DFT results

| formula | space group | system | method | remark | result |
|---|---|---|---|---|---|
| layered hexagonal (held flat) Al0.67Sc0.33N with Ti on 12.5% of the cation sites and compensating vacancies on 4.17% of the cation sites | - | stress-free, one quasi-random Al24Sc16Ti6N48 cell | r2SCAN+rVV10 | - | mean q_B(Al) 2.51 e; mean q_B(Sc) 1.88 e; mean q_B(Ti) 2.04 e; mean q_B(N) -2.14 e |
| wurtzite Al0.67Sc0.33N with 4.17% Zn and 4.17% Ti on the cation sublattice | - | fully relaxed, single Al28Sc16Ti2Zn2N48 SQS | r2SCAN+rVV10 | this method missed its lab check | thickness coupling coefficient kt² 23.1 % |
| low-density amorphous structure of InGaZnO4 at 4.75 grams per cubic centimetre | - | O atom (neighbours Ga at 1.84 Å (which has 4 O), In at 2.12 Å (5 O), In at 2.13 Å (6 O)), quenched structure 3, no defects, broadening of 1 eV, energy axis shifted so the ZnO peak matches experiment | r2SCAN with a full core hole | such values missed their lab check; a learned potential made the glass | rising-edge energy at 0.25 Mb in the O K-edge absorption spectrum 532.07 eV; centroid energy of the O K-edge absorption spectrum between 528 and 548 eV 538.26 eV; O K-edge NEXAFS peak position (1st of 2) 533.8 eV; O K-edge XAS peak position (peak 2 of 2) 538.0 eV |
| WSSe/WSe2 bilayer (AbA CaC stacking, top layer ordered S-W-Se from the interface outward) | - | stacking notation starts at the bottom, capitals mark anions, common in-plane lattice imposed on the layers | optB86b-vdW | not checked against measurements | electrostatic potential difference (vacuum above minus vacuum below) 695.5 mV; rigid-layer shear mode frequency 14.5 cm-1; LB mode frequency (rigid-layer approximation) 26.4 cm-1 |
| SiH2 adsorbed on Ru(0001), with a full layer of H in fcc hollows | - | coverage 0.99 per nm², intact | vdW-DF2 | a bond of the surface opens | shortest bond from adsorbate Si to surface Ru 2.42 Å |
| monoclinic ZrO2 | P21/c | W on Zr's site, net spin 2 μB at charge 0 and 3 μB at charge -1 | HSE06 | the host also self-traps holes; such values missed their lab check | 0 K emission peak width (FWHM) for capture of a VBM hole by the -1 charge state 0.49 eV |
| amorphous In-Ga-Zn oxide (In:Ga:Zn = 3:2:1) | - | In atom (with a share of the trapped electrons; neighbours O at 2.16, 2.18, 2.20, 2.22 and 2.33 Å; nearest metal Zn at 3.13 Å; 1.8 Å from the defect) at an O vacancy (charge 0; the missing O was bonded to 2 In and 1 Ga; nearest metals In at 1.7 Å, In at 1.8 Å, Ga at 2.4 Å, In at 3.0 Å and Ga at 3.4 Å) | HSE06 ΔSCF on r2SCAN geometries | not checked against measurements; a learned potential made the glass | E_B(In 3d) − ⟨E_B(In 3d, defect-free film)⟩ -0.40 eV |
| SiO2 on (110) silicon | - | Si dangling bond (backed by three Si, a centre of the Pb family) near the interface, 0.9 Å into the Si from interface 1, total charge 0, reaction: Si• + NH3 → Si-NH2 + H | RPBE | one path at one site in one model; the released atom ends up bonded, not free; an end point may not be fully relaxed; the path dips below its start; not checked against measurements | energy of the reaction-path starting point relative to the neutral dangling bond and NH3 at infinite separation 0.96 eV |
| reaction SiH2(g) + e⁻ → SiH(g) + H⁻(g) | - | - | PBE0-D3(BJ)//ωB97X-D3(BJ) | not checked against measurements | 0 K thermochemical limit for the reaction 2.50 eV |
| amorphous SiO2 surface at a coverage of 4.1 OH per nm² | - | N atom (in C3H10N, which has no bond to the surface; bonded to 2 H and 2 C; donating 2 H bonds to O) of reacted HNEtMe (turned into C3H10N (with H from the slab, with no bond to the surface)), adsorbed at a surface density of 0.69 × 10¹⁴ per cm² | r2SCAN+rVV10 | one small patch, and a learned potential made the glass; the surface is metastable, as it has a lower form; other products may be lower | shortest N–H bond 1.02 Å; d_max(N–H) 1.14 Å; shortest N–C bond 1.47 Å; d_max(N–C) 1.49 Å; shortest H···acceptor distance for H-bonds donated to O 1.38 Å; z − z(top heavy atom of the adsorbate-free surface) 0.2 Å |
| the reaction cyclo[CH(O)CH2CH2CHCHCH2CH2CH]* + O* → cyclo[CCH2CH2CH(O)CHCH2CH2CH]* + OH* on Rh(211) | - | - | harmonic transition-state theory on rev-vdW-DF2 | this method missed its lab check on barriers | common logarithm of the rate constant of the forward reaction in s⁻¹ per site, at 200 °C and unit coverages 1.1; common logarithm of the rate constant of the forward reaction in s⁻¹ per site, at 300 °C and unit coverages 3.2; common logarithm of the rate constant of the forward reaction in s⁻¹ per site, at 400 °C and unit coverages 4.7; common logarithm of the rate constant of the back reaction in s⁻¹ per site, at 300 °C and unit coverages 0.1 |
| Hf(OiPr)4 adsorbed on Si(100)-(2×1), with one OH and one H on each dimer, and every OH on the same side of the row | - | coverage 0.42 per nm², intact | RPBE-D3//r2SCAN+rVV10 | not checked against measurements; counts from the monomer, though the vapour can be largely dimers | E_slab+ads − E_slab − E_ads,free -1.16 eV |
| W(PF3)2(g) dissociating to W(PF3)(g) and PF3(g) | - | - | r2SCAN-D4//ωB97X-D3(BJ) | not checked against measurements; a ground state's spin is unsure | energy required to break the bond at T = 0 K 1.81 eV |
| HfCuGa | P63/mmc | r2SCAN-relaxed structure | HSE06 | the lattice has imaginary phonons at 295 K in one or more functionals | ballistic conductance per unit area across the (0001) plane 0.656 ×10¹⁵ S/m²; ballistic conductance per unit area across the (10-10) plane 0.596 ×10¹⁵ S/m²; ballistic conductance per unit area across the (11-20) plane 0.611 ×10¹⁵ S/m²; ballistic conductance per unit area across the (10-11) plane 0.655 ×10¹⁵ S/m² |
| pristine Cu(111) compared to a-Ta2O5 with a surface OH density of 4.7 per nm² | - | initial uptake of HfCl4 after the inhibitor acetylacetone (enol) (100 Pa; a layer with a one-molecule gap in each cell wherever it stays), P_prec = 10 Pa | transition-state theory on r2SCAN+rVV10 (no better than guessing on published processes) | this method missed its lab check on sticking probabilities; first steps on ideal surfaces, not a film's selectivity; one patch of a glass that a learned potential made; the slab has a lower form; this approach missed its lab check on selectivity; uptake on Cu(111) may be too high | log10 of the uptake rate ratio of Cu(111) to Ta2O5 at 150 °C 0.0 |
| CH2CH(ads) → CH2C(ads) + H(ads) on Si-terminated NbSi2(10-12) | - | - | harmonic transition-state theory on optB88-vdW//rev-vdW-DF2 | the same calculation in rev-vdW-DF2 missed its lab check on barriers; the barrier may be far too high, as the path may not begin at the reactant's lowest pose | log10 of the forward rate coefficient in s⁻¹ at 200 °C 5.8; log10 of the forward rate coefficient in s⁻¹ at 300 °C 7.1; log10 of the forward rate coefficient in s⁻¹ at 400 °C 8.0; common logarithm of the rate constant of the back reaction in s⁻¹ per site, at 300 °C and unit coverages 5.2 |